First-principles data

PBEsol ΔSCF on r2SCAN+rVV10 geometries gives a C atom (in C2H5; bonded to 2 H and C, and to Ga of the surface) of reacted AlEt3 (split into C4H10Al (on O) and C2H5 (on Ga)) on clean a-InGaZnO₄ slab (coverage 0.86 per nm²) (remark: not checked against measurements; one small patch, and a learned potential made the glass; other products may be lower) a C 1s binding energy shift relative to C bonded to 2 H, C and Al in gas-phase triethylaluminum of 0.33 eV.
r2SCAN+rVV10 gives a surface Si atom (bonded to 5 O; 2.0 Å below the adsorbate-free surface's top heavy atom) beside reacted SiPh(OMe)3 (split into C8H11O2Si (on O) and CH3O (on Si)) on surface of dried amorphous SiO₂, with exposed Si atoms under strain and 1.4 free OH per square nanometre (coverage 0.69 per nm²) (remark: one small patch, and a learned potential made the glass; the surface is metastable, as it has a lower form; other products may be lower) a smallest bonded Si–O distance of 1.68 angstrom and a maximum bond distance r_max(Si–O) of 2.01 angstrom.